[PET-OMat-S (machine-learned potential)] CdCo2O3 (space group C2/m, #12), (001) biaxial strain, ε = -1% (remark: doubtful): strain energy Es = 1.705 meV atom⁻¹, mean in-plane stress σ∥ (positive = tensile) = -2.395 GPa
[PET-OMat-S (machine-learned potential)] ZrV5CN5 (space group P3m1, #156), (0001) biaxial strain, ε = +1%: strain energy Es = 3.331 meV atom⁻¹, mean in-plane stress σ∥ (positive = tensile) = 5.621 GPa
[PET-OMat-S (machine-learned potential)] OsFe3B4 (space group Pm), -1% biaxial strain in the (001) plane: strain energy Es = 1.629 meV atom⁻¹, mean in-plane stress σ∥ (positive = tensile) = -2.989 GPa
[PET-OMAD-S (machine-learned potential)] LaYO3 (lanthanum yttriate) (space group P-3m1, #164), under +3.38% shear between [11-20] and [1-100]: strain energy Es = 2.235 meV atom⁻¹, shear stress component = 1.291 GPa
[DFT (PBE)] Zr2GeSiO8 (space group I-4), -0.8% uniaxial strain along [100]: strain energy Es = 0.621 meV atom⁻¹, uniaxial tensile stress (negative in compression) = -2.202 GPa
[PET-OMAD-S (machine-learned potential)] SnSi7Ge8 (space group P-4m2, #115), under +3% shear between [001] and [100]: strain energy Es = 3.030 meV atom⁻¹, shear stress component = 1.470 GPa
[DFT (PBE)] In8SeSTe6 (space group Cmm2, #35), under uniaxial strain of +1.5% in the [010] direction: strain energy Es = 0.556 meV atom⁻¹, uniaxial tensile stress (negative in compression) = 0.389 GPa
[Stillinger-Weber (force field)] WMo2S6, free-standing 2D crystal, both in-plane lattice constants changed by +1.6%: strain energy Es = 6.059 meV atom⁻¹, average in-plane stress σ2D (+ tensile, − compressive) = 2.070 N/m